DFT results

orthorhombic Nb<sub>10</sub>CuAg (Cmmm, no. 65), m/n superlattice, m = 1, n = 1 / DFT-r2SCAN / average bond length from Ag to its 14 closest atoms: 3.029 Å
orthorhombic CoAgPtNiAl<sub>4</sub> (Pmmm, no. 47), m/n superlattice, m = 1, n = 1 / DFT-PBEsol / average bond length from Ag to its 14 closest atoms: 2.835 Å